Computed values

compound	system	theory	remark	result
vdW heterojunction of 1L ZrS<sub>2</sub> on 1L GaSe with antiparallel AbbA-BaC stacking order	stacking written from the bottom layer up, anion sites capitalized, lattice mismatch fully accommodated by strain	optB86b-vdW	not checked against measurements	electrostatic potential difference (vacuum above minus vacuum below) -66.0 mV; interlayer shear mode frequency in the rigid-layer approximation 13.0 1/cm; rigid-layer LBM frequency 32.2 1/cm
α-cristobalite SiO2(101) with 4.9 single silanols per nm²	reaction O-H* + SiHCl3 → O-SiHCl2* + HCl (first ligand exchange), 1.63 nm² cell	transition-state theory on r²SCAN+rVV10	this method missed its lab check on barriers	log rate (base 10, s⁻¹ per free site) with the gas at 1 Torr as the initial state, at 100 °C -4.5; log rate (base 10, s⁻¹ per free site) with the gas at 1 Torr as the initial state, at 200 °C -3.4; log rate (base 10, s⁻¹ per free site) with the gas at 1 Torr as the initial state, at 300 °C -2.7; log rate (base 10, s⁻¹ per free site) with the gas at 1 Torr as the initial state, at 400 °C -2.2; log10[k(100 °C)/s⁻¹], starting from the adsorbed state 1.7; log10[k(200 °C)/s⁻¹], starting from the adsorbed state 3.7
wurtzite GaN with Mg on 12.5% of the cation sites and compensating vacancies on 4.17% of the N sites	stress-free, one quasi-random Ga42Mg6N46 cell	r²SCAN	not checked against measurements	open-circuit LA velocity along c, v<sub>L</sub>^D 7.72 km s⁻¹
breakdown of CH<sub>2</sub>CHC already adsorbed on Co/Si-terminated CoSi(100) into CH<sub>2</sub>* and CHC*	-	optB88-vdW//rev-vdW-DF2	not checked against measurements	ΔE<sub>rxn</sub> (species adsorbed separately) 0.83 eV
the reaction Ti(C2H4)F3* → TiF3* + C2H4* on Al-terminated Al3Ti(110)	-	harmonic transition-state theory on rev-vdW-DF2	this method missed its lab check on barriers	200 °C forward rate constant, log10(k/s⁻¹) 4.5; 300 °C forward rate constant, log10(k/s⁻¹) 6.0; 400 °C forward rate constant, log10(k/s⁻¹) 7.1; log10 of the reverse rate constant in s⁻¹ at 300 °C, per site at unit coverages 11.8
polar dissociation of gaseous Si(CF<sub>3</sub>)<sub>4</sub> under electron impact (positive ion: rearranged Si(CF<sub>3</sub>)<sub>3</sub>⁺, negative ion: CF<sub>3</sub>⁻)	-	r²SCAN-D4//ωB97X-D3(BJ)	not checked against measurements	thermochemical threshold E<sub>th</sub>(0 K) 8.28 eV
gas-phase dissociative ionization e⁻ + MoCp(allyl)(CO) → Mo(allyl)(CO) + Cp⁺ + 2 e⁻	-	r²SCAN-D4//ωB97X-D3(BJ)	not checked against measurements; a ground state's spin is unsure	thermochemical threshold E<sub>th</sub>(0 K) 12.49 eV
H⁻ + GeFCl<sub>2</sub>⁺ ion-pair channel of gas-phase GeHFCl<sub>2</sub> under electron impact	-	r²SCAN-D4//ωB97X-D3(BJ)	not checked against measurements	thermochemical threshold E<sub>th</sub>(0 K) 11.56 eV